Task: estimate the r2SCAN meta-GGA result for YIn7 [Fm-3m].
Answer: ħω_p 6.47 eV, rms Fermi velocity ⟨v_F²⟩^(1/2) 9.38 ×10⁵ m/s and electrical resistivity times electron MFP 12.0 ×10⁻¹⁶ Ω m²

Task: estimate the r2SCAN+rVV10 result for NaMg2(SO3)2(OH)·H2O [P-1].
Answer: stiffness coefficient c45 2.0 GPa, stiffness coefficient c46 2.0 GPa and stiffness coefficient c56 -10.5 GPa

Q: What does r2SCAN meta-GGA give for Ti2AuIn [Pmmn]?
A: The ħω_p is 3.05 eV, the rms Fermi velocity ⟨v_F²⟩^(1/2) is 3.75 ×10⁵ m/s, the electrical resistivity times electron MFP is 21.2 ×10⁻¹⁶ Ω m², the minimum plasma frequency is 2.04 eV, the largest principal value of ωp is 3.51 eV and the product of resistivity and electron mean free path along the most favourable axis is 16.6 ×10⁻¹⁶ Ω m².

Task: estimate the r2SCAN+rVV10 result for C6H5BF2O2 [P21/c].
Answer: E_hull 292 meV/atom, cohesive energy 5.21 eV per atom and crystal density 1.72 g/cc

Task: estimate the r2SCAN+rVV10 result for Tl2ZrI5Cl [I4mm].
Answer: conduction-band effective mass 1.10 m₀

Q: What does r2SCAN meta-GGA give for Zr2Ni [Pnma]?
A: The electron occupation of the 4d subshell per zirconium atom is 3.1, the centroid of the occupied Zr 4d PDOS (EF = 0) is -1.98 eV, the electron occupation of the 3d subshell per nickel atom is 8.7 and the centroid of the occupied Ni 3d PDOS (EF = 0) is -2.62 eV.

Q: What does r2SCAN+rVV10 give for UHSeBr [R3m]?
A: The conduction-band effective mass is 2.60 m₀.

Task: estimate the r2SCAN meta-GGA result for Sr5V3O12F [P63/m].
Answer: in-plane (ab) electron effective mass 39 m₀ and me*[001] 7.7 m₀

Q: What does r2SCAN meta-GGA give for SrPd2Si [Cmcm]?
A: The minimum palladium–silicon bond distance d_min is 2.48 Å and the minimum strontium–silicon bond distance d_min is 3.17 Å.

Task: estimate the r2SCAN meta-GGA result for Sr2MgMoO6 [P21/c].
Answer: crystal density 5.28 g/cc

Q: What does r2SCAN meta-GGA give for Ga(SO4)F [P-1]?
A: The formation energy from the elements is -1.9 eV per atom.

Q: What does r2SCAN meta-GGA give for Nd3Cu4Ge4 [Immm]?
A: The formation energy from the elements is -0.7 eV per atom.

Q: What does r2SCAN meta-GGA give for Nb4In2CN [P-3m1]?
A: The electron occupation of the 4d subshell per niobium atom is 4.0, the centroid of the occupied Nb 4d PDOS (EF = 0) is -3.08 eV, the electron occupation of the 5s subshell per indium atom is 1.1, the centroid of the occupied In 5s PDOS (EF = 0) is -6.09 eV, the electron occupation of the 5p subshell per indium atom is 2.1 and the centroid of the occupied In 5p PDOS (EF = 0) is -3.33 eV.

Task: estimate the r2SCAN meta-GGA result for Nb2PtAl3 [P63/mmc].
Answer: ⟨ε2^inter⟩ (800–2500 nm) 43

Task: estimate the r2SCAN meta-GGA result for PrRu2Si2 [I4/mmm].
Answer: absorptive part of the interband relative permittivity at 0.5 eV 33, absorptive part of the interband relative permittivity at 0.75 eV 29, absorptive part of the interband relative permittivity at 1 eV 16, absorptive part of the interband relative permittivity at 1.25 eV 12, absorptive part of the interband relative permittivity at 1.5 eV 11 and absorptive part of the interband relative permittivity at 2 eV 17

Task: estimate the r2SCAN+rVV10 result for CsCaBiI6 [P312].
Answer: E_hull 52 meV/atom, cohesive energy 2.80 eV per atom, crystal density 4.24 g/cc and formation energy with SOC -1.168 eV per atom

Q: What does r2SCAN meta-GGA give for Ba2Pd4AgSb3 [P-4m2]?
A: The average Bader volume of Ba is 25.8 Å3, the average Bader volume of Pd is 22.2 Å3, the average Bader volume of Ag is 20.8 Å3 and the average Bader volume of Sb is 26.1 Å3.

Q: What does r2SCAN meta-GGA give for Ti4TaCo [Cmmm]?
A: The ħω_p is 3.34 eV, the rms Fermi velocity ⟨v_F²⟩^(1/2) is 2.66 ×10⁵ m/s, the electrical resistivity times electron MFP is 12.8 ×10⁻¹⁶ Ω m², the minimum plasma frequency is 2.86 eV, the largest principal value of ωp is 3.94 eV and the product of resistivity and electron mean free path along the most favourable axis is 9.41 ×10⁻¹⁶ Ω m².

Q: What does r2SCAN meta-GGA give for La3Ag3Ga2 [Cmcm]?
A: The Re εr at 633 nm wavelength is -5.0 and the imaginary part of the dielectric constant at a wavelength of 633 nm is 16.

Task: estimate the r2SCAN meta-GGA result for NbMnCo2 [P4/mmm].
Answer: calculated bandgap 0.0 eV

Q: What does r2SCAN meta-GGA give for Ag3BiF7 [Cm]?
A: The electric field gradient Vzz at Bi is -14.6 ×10²¹ V/m², the ηQ(Bi) is 0.73, the magnitude of e²qQ/h at the Bi site is 149 MHz and the highest zero-field quadrupole resonance frequency of the Bi nuclei is 23.7 MHz.

Task: estimate the r2SCAN+rVV10 result for ordered CdTe0.8S0.2 [R3m].
Answer: electron occupation of the 3p subshell per sulfur atom 5.2 and occupied S 3p band center relative to the valence band maximum -2.71 eV

Q: What does r2SCAN meta-GGA give for YMg2Ir [Cmcm]?
A: The formation energy from the elements is -0.5 eV per atom.

Q: What does r2SCAN meta-GGA give for the 237Np Mössbauer spectrum of LiCuNpS3 [Cmcm]?
A: The neptunium isomer shift referenced to NpAl2 is 1 mm/s.